First-principles data

EuAgBi in P63mc
functional: PBEsol
density ρ: 9.841 g/cm^3
nearest-neighbor distance averaged over all atoms: 2.987 Å
a: 4.873 Å
c: 7.691 Å
average distance from the Eu site to its 14 nearest neighbors: 3.481 Å

La2IrAg in R3m
functional: HSE06
ΔEf: -0.55 eV atom⁻¹

AlGaNAs in #31
functional: PBEsol+D4
density of states N(E) averaged over approximately EF ± 0.2 eV: 0.101 states/eV per atom

GaIn3P2Sb2 in #5
functional: PET-OMat-S (machine-learned potential)
Voigt–Reuss–Hill shear modulus: 27.20 GPa
E_Hill: 68.68 GPa
highest zone-center phonon frequency of the computed cell: 311.6 cm-1
ΔH_mix relative to In2PSb (I-42d) and Ga2PSb (I-42d): 6.015 meV/atom
ν_VRH: 0.263
Vickers hardness HV from an empirical formula: 4.107 GPa

Cd2Cs2F4BrCl in #107, constrained to the Rb2Cd2F4BrCl lattice
functional: HSE06+BSE
n at 589 nm including e–h interaction: 1.774

Al5N2As3 in R3m
functional: rev-vdW-DF2
ΔEf: -0.51 eV atom⁻¹

cadmium zirconate in #62, constrained to the CaZrO3 lattice
functional: r²SCAN
lowest Γ-point phonon frequency excluding acoustic modes (imaginary reported as negative): -36.18 cm-1
mean clamped-ion dielectric constant: 4.920
long-wavelength refractive index n∞ averaged over polarisation directions: 2.218

MoHfS3Te in #156
functional: rVV10
ΔEf: -0.99 eV atom⁻¹

AlNi2Ge in #123
functional: r²SCAN
density of states N(E) averaged over approximately EF ± 0.4 eV: 0.325 states/eV per atom
highest zone-center phonon frequency of the computed cell: 325.5 cm-1

BaScAgSe3 in Cmcm, on the lattice of BaYAgSe3
functional: optB86b-vdW
calculated band gap: 1.04 eV

HgYCsF6 in #149
functional: HSE12+SOC
calculated Eg^dir: 5.910 eV

In2Pd in #225
functional: TPSS
density of states N(E) averaged over approximately EF ± 0.4 eV: 0.393 states/eV per atom

CaLaSi4 in #191
functional: r²SCAN
c-axis resistivity scaling figure of merit (ρ0λ): 28.86 10⁻¹⁶ Ω m²

kotulskite (palladium monotelluride), (0001) biaxial strain, ε = +1%
functional: PBEsol
density of states N(E) averaged over approximately EF ± 0.2 eV: 0.518 states/eV per atom
⟨vF⟩: 5.889 10⁵ m/s
strain energy: 2.334 meV/atom
average of the two in-plane principal stresses (tension taken as positive): 1.809 GPa

yttrium(III) selenide in #164
functional: PBEsol
cell volume per atom: 25.8 A^3/atom

TlIn3H4S4 in P1
functional: rVV10
ΔEf: -0.33 eV atom⁻¹